Simulation summary

Compound, Space group, Case, Functional, Remark, Result
5-layer stack of WS2 in AbA BaB CbC BcB CbC stacking, -, "registry given bottom first, anions in caps", r2SCAN+rVV10, -, spacing between the facing atomic planes of layers 1 and 2 (from the bottom) 3.133 Å; spacing between the facing atomic planes of layers 2 and 3 (from the bottom) 3.117 Å; spacing between the facing atomic planes of layers 3 and 4 (from the bottom) 3.125 Å; spacing between the facing atomic planes of layers 4 and 5 (from the bottom) 3.134 Å
amorphous InGaZnO4 (cooled at 270 K/ps), -, "Ga atom (neighbours O at 1.77, 1.85, 1.89 and 1.91 Å; nearest metal Ga at 2.98 Å; 2.09 Å from the defect) at an O vacancy (charge +2; the missing O was bonded to 1 In and 2 Ga; nearest metals Ga at 1.6 Å, Ga at 2.1 Å, In at 2.3 Å, In at 3.3 Å and Zn at 3.6 Å)", HSE06 ΔSCF on r2SCAN geometries, "not checked against measurements; a learned potential made the glass; includes a lasting rearrangement of the glass; without the cell's charged background, about 0.2 eV higher per unit of positive charge", core-level Ga 2p binding-energy shift (relative to its element's mean in the defect-free film) 0.34 eV
gaseous CoCp(C2H4), -, name: (cyclopentadienyl)(ethylene)cobalt, ωB97M-V//ωB97X-D3(BJ), not checked against measurements, vertical ionization energy 7.35 eV; adiabatic ionization energy 6.72 eV; adiabatic electron affinity 0.50 eV; anion vertical detachment energy 0.57 eV
CsCl-type CdSc, -, at the r2SCAN equilibrium geometry, r2SCAN + Boltzmann transport with a constant mean free path, not checked against measurements, "transverse orbital magnetoresistance Δρ/ρ (averaged over three axes, with field times mean free path at 100 T nm) 0.93 %; transverse orbital magnetoresistance Δρ/ρ (averaged over three axes, with field times mean free path at 1000 T nm) 21 %; longitudinal orbital magnetoresistance Δρ/ρ (averaged over three axes, with field times mean free path at 100 T nm) 0.18 %; longitudinal orbital magnetoresistance Δρ/ρ (averaged over three axes, with field times mean free path at 1000 T nm) 3.2 %"
the reaction SiHF3* → SiHF2* + F* on Mo(110), -, -, optB88-vdW//rev-vdW-DF2, not checked against measurements, reaction energy (each species adsorbed separately) -1.16 eV
bare ruthenium(0001), -, "reaction C6H13S* + H2 → HexSH + H* at a full inhibitor layer of hexanethiol (bound by HexSH → C6H13S* + ½ H2; 5.7 per nm²), at a gas pressure of 10 Pa, in a 1.57 nm² simulation cell", transition-state theory on optB88-vdW//r2SCAN+rVV10, r2SCAN+rVV10 missed its lab check on layers' densities and losses, Arrhenius activation energy of desorption of the gaseous product (250 °C) 1.35 eV; log10 of the rate constant of desorption of the gaseous product in s⁻¹ (250 °C) 6.5
"F-covered monoclinic HfO2(-111), 18.3 F atoms/nm²", -, "ligand transfer F* + HCl → Cl* + HF, which hands Cl to a top Hf atom (originally bonded to 5 F and 3 O), A = 1.31 nm² per surface cell", r2SCAN+rVV10, "not checked against measurements; the starting site has a lower form; the surface is metastable, as it has a lower form", adsorption energy before reaction (negative if bound) -0.40 eV
theta-Al2O3, C2/m, "vacancy–hydrogen complex (V_Al–H_i), lowest formation energy configuration for each q", DD-r2SCAN, not checked against measurements, "relaxation volume (charge -1, Fermi level at the valence band top) -2.8 Å³; relaxation volume (charge -1, Fermi level at the conduction band bottom) -10.1 Å³"